PtYSb [F-43m, no. 216], (110) surface, 9.2 Å thick film | r²SCAN | γ_surf 1.23 J/m²
YNaS2 [R-3m, no. 166], (11-20) surface, 4.0 Å thick film | optB88-vdW (remark: doubtful: it includes the strain energy of another functional's geometry) | γ_surf 0.84 J/m²
B2 NiAl [Pm-3m], (110) surface, 12.1 Å film | EAM (force field) | γ_surf 1.89 J/m²
ZrHfO4 [I4_1/a, no. 88], (110) surface, 7.2 Å thick film | MACE-MPA-0 (machine-learned potential) | γ_surf 0.89 J/m²
Ga3As2P [I-4m2], (100) surface, 10.0 Å film | DFT-LDA (remark: doubtful: it includes the strain energy of another functional's geometry) | γ_surf 0.86 J/m²
NbNaO3 [R3c, no. 161], (11-20) surface, 11.0 Å thick film | GGA-PBE (remark: doubtful: it includes the strain energy of another functional's geometry) | γ_surf 0.84 J/m²
ZnSiO3 [C2/m], (100) surface, 11.8 Å film | AM05 (remark: doubtful: it includes the strain energy of another functional's geometry) | γ_surf 1.88 J/m²
rock-salt InN [Fm-3m, no. 225], (110) surface, 16.5 Å thick film | GGA-PBEsol | γ_surf 1.68 J/m²
Mo4Nb3 [C2/m, no. 12], (001) surface, 14.2 Å thick film | r²SCAN+rVV10 (remark: doubtful: it includes the strain energy of another functional's geometry) | γ_surf 3.38 J/m²
TaSiC2 [R3m, no. 160], (11-20) surface, 6.4 Å thick film | GGA-PBE | γ_surf 1.80 J/m²
GaIn2PAs2 [Cm, no. 8], (010) surface, 4.2 Å thick film | RPBE (remark: doubtful: it includes the strain energy of another functional's geometry) | γ_surf 0.31 J/m²
AgMo2KC2 [P-6m2, no. 187], (11-20) surface, 6.2 Å thick film | GGA-PBEsol | γ_surf 1.12 J/m²
B2 MoTa, (110) surface, 13.6 Å thick film | GGA-PBEsol | γ_surf 2.95 J/m²
Zn4CdSe5 [I-4m2, no. 119], (100) surface, 4.1 Å thick film | MACE-MPA-0 (machine-learned potential) | γ_surf 0.23 J/m²
CuNi2Ir [Pmmm, no. 47], (110) surface, 4.2 Å thick film | GGA-PBE | γ_surf 1.86 J/m²
NiAs-type CrSb [P63/mmc], (10-10) surface, 7.0 Å film | PET-OMat-S (machine-learned potential) | γ_surf 0.90 J/m²